Simulation summary

formula & symmetry & case & method & remark & result \\
\hline
Ti2Sn & P63/mmc & Y(Sn), 1 in 12 & DFT-HSE06 & - & substitution energy 3.05 eV \\
Ni3Sn-type Ni3In & - & Sb(In), 1 in 6 & DFT-PBEsol & doubtful & total magnetic moment per cell 0.002 μB \\
CdSnZn2Te4 & I-4 & Sb(Cd), 1 in 4 & DFT-r2SCAN & - & length of lattice vector a 6.726 Å; c-axis lattice parameter 12.10 Å; mean dopant-site bond length (CN = 4) 3.017 Å; volumetric strain based on volume per atom 0.499 % \\
La2BiO2 & I4/mmm & Ru(Bi), 1 in 5 & DFT-r2SCAN & - & DOS within ~0.4 eV of EF 0.207 states/eV per atom; spin polarization near the Fermi level -13.90 %; total magnetic moment per cell 1.988 μB; largest on-site spin moment 2.315 μB \\